Crystal & Space group & Method & Remark & Formation energy [eV per atom] & observed \\
\hline
monoclinic In$_{3}$AlN$_{2}$SbP & Cm, No. 8 & PET-OMAD-S (machine-learned potential) & - & -0.01 & - \\
NbRh2Pd & P4/mmm & r2SCAN & - & -0.49 & - \\
orthorhombic rubidium silver titanium selenide Rb$_{2}$Ag$_{2}$TiSe$_{4}$ & C222, No. 21 & LDA & doubtful: it includes the strain energy of another functional's geometry & -0.90 & - \\
tetragonal intermetallic NbPd$_{2}$Pt & P4/mmm, No. 123 & revTPSS & - & -0.38 & - \\
CdAs2 & I4122 & PET-OMAD-S (machine-learned potential) & - & -0.04 & formation enthalpy = -4.2 kcal/mol (298 K) \\
Na2PdS2 & Cmc21 & SevenNet-l3i5 (machine-learned potential) & - & -0.85 & - \\
ZrNb2Se4Te2 & P3m1 & optB88-vdW & - & -0.88 & - \\
tetragonal La$_{4}$Fe$_{2}$Zn$_{2}$BC & I4/mmm, No. 139 & PBEsol & - & -0.07 & - \\
AuPd2In & P4/mmm & HSE06 & doubtful: it includes the strain energy of another functional's geometry & -0.59 & - \\
tetragonal zirconium gallium antimonide Zr$_{2}$GaSb$_{3}$ & P-4m2, No. 115 & PBEsol & - & -0.65 & - \\
monoclinic Ba$_{2}$La$_{2}$O$_{2}$S$_{3}$ & C2/m, No. 12 & r²SCAN+D3(BJ)-ATM & doubtful: it includes the strain energy of another functional's geometry & -2.91 & - \\
Sc2GaC & R3m & RPA@r²SCAN & - & -0.59 & - \\